First-principles data

Pd₂GeSi (space group P2₁/m), uniaxial strain ε = +0.75% along [010] by RPBE → near-Fermi-level density of states (DOS, window half-width ≈ 0.2 eV) 0.279 states/eV per atom
Ti₂ZrHfSe₈ (space group C222) by r2SCAN → enthalpy of formation -1.24 eV atom⁻¹
SbPO₅ (space group Cc) by PBE+D3(BJ) → calculated bandgap energy 1.38 eV
Zn2SeTe (space group P3m1) by AM05 → enthalpy of formation -0.41 eV atom⁻¹
WSnO₅ (space group I4mm) by PBE → frequency of the lowest Γ-point optical mode (negative values denote imaginary frequencies) -162.2 cm⁻¹
ScYN2 (space group P3m1) by PBEsol → C13 96.91 GPa, C33 201.9 GPa, C44 104.9 GPa, Poisson's ratio (Voigt–Reuss–Hill average) 0.339, polycrystalline longitudinal sound velocity 6.865 km s⁻¹, transverse acoustic velocity vT in polycrystalline form 3.386 km s⁻¹
CuAu-ordered AlGaAs₂ (space group P4̄m2) by HSE06@PBE → calculated minimum direct energy gap 1.975 eV
tetragonal LaOCl (space group P4/nmm) by HSEsol → calculated minimum direct energy gap 5.671 eV
Al₃ScO₆ (space group R3) by MACE-MPA-0 (machine-learned potential) → mean atomic volume 9.4 Å^3/atom
TaScSbP (space group P6₃mc) by PBEsol → mean atomic volume 19.3 Å^3/atom
Zn2AsBr (space group P3m1), -1.5% biaxial strain in the (11-20) plane by LDA → mean atomic volume 23.3 Å^3/atom
Mg₃Cd₂S₃Se₂ (space group R3m) by PBEsol → conduction-band effective mass 0.18 m0